Calculated properties

| formula | case | functional | remark | summed infrared intensity of their stretches (before the step, field normal to the surface) [km/mol] |
|---|---|---|---|---|
| saturated GaAs(110) with one Ga–OH bond per topmost Ga and one As–H bond per topmost As | those unreacted As-H bonds that were held in place (6 per cell) around the step O-H* + SiMe3(NMe2) → O-SiMe3* + HNMe2, lateral cell size 1.4 nm² | finite-field PBEsol | not checked against measurements; each bond is taken as a local mode | 13 |
| (101) surface of low cristobalite (SiO₂) carrying 2.4 Me3SiO and 2.4 OH groups per nm² | those unreacted C-H bonds that were held in place (30 per cell) around the step O-H* + SiMe3(NMe2) → O-SiMe3* + HNMe2, lateral cell size 1.6 nm² | finite-field PBEsol | not checked against measurements; one of several forms of this termination; each bond is taken as a local mode | 24 |
| otherwise H-covered Si(110) | those unreacted Si-H bonds that were held in place (9 per cell) around the step SiH3* → SiH* + H2(g) (at two bonded surface atoms (Si-SiH3 and Si-H)), 1.3 nm² cell | finite-field PBEsol | not checked against measurements; each bond is taken as a local mode | 56 |
| H-covered Ge(001)-2×1, with its top layer of Si | those unreacted Si-H bonds that were held in place (14 per cell) around the step H* + H* → H2(g) (with both atoms from the first of two neighbouring top atoms that aren't dimerised (SiH-H and SiH-H); each site atom also has an outer H), lateral cell size 2.6 nm² | finite-field PBEsol | not checked against measurements; each bond is taken as a local mode | 212 |